First-principles data

Task: estimate the HSE06 hybrid DFT result for the Mg(Hf)-N(O) complex in o-HfO2 (Pca2_1) (charge +2, spin 1/2, on the O site with 3 Hf at a mean 2.10 Å, about C1 symmetry, nucleus: O with 4 Hf at 2.12 to 2.28 Å, 2.55 Å from the atom with the most spin) (remark: the electron may be partly the host's own).
Answer: a_iso(¹⁷O) -4.36 MHz, anisotropic part b of the ¹⁷O hyperfine interaction (A∥ = a_iso + 2b) -2.74 MHz, oxygen-17 quadrupole coupling constant (QCC) -1.45 MHz, electric field gradient asymmetry parameter 0.26, net spin within the atom's Voronoi cell 0.015 electrons and l = 0 projected spin population in the atom's PAW sphere 0.001 electrons

Task: estimate the HSE06 hybrid DFT result for the Ge(Zr)-N(O) complex in monoclinic ZrO2 (charge 0, spin 1/2, on the O site with 3 Zr at a mean 2.09 Å, about C1 symmetry, nucleus: O with 3 Zr at 2.05 to 2.17 Å, 2.81 Å from the atom with the most spin) (remark: this charge is never the stable one).
Answer: a_iso(¹⁷O) -10.6 MHz, anisotropic part b of the ¹⁷O hyperfine interaction (A∥ = a_iso + 2b) -5.16 MHz, oxygen-17 quadrupole coupling constant (QCC) 0.78 MHz, electric field gradient asymmetry parameter 0.80, net spin within the atom's Voronoi cell 0.030 electrons and l = 0 projected spin population in the atom's PAW sphere 0.001 electrons

Task: estimate the r2SCAN on HSE06 geometries result for the Ge(Al)-Ge(Al) complex in α-Al2O3 (charge -1, spin 1/2, about C1 symmetry, nucleus: O with 3 Al at 1.81 to 1.97 Å and 1 Ge at 1.97 Å, 1.97 Å from the atom with the most spin) (remark: this charge is never the stable one; in a test radical the isotropic part was over 25% off the all-electron value).
Answer: a_iso(¹⁷O) -115 MHz and anisotropic part b of the ¹⁷O hyperfine interaction (A∥ = a_iso + 2b) -18.3 MHz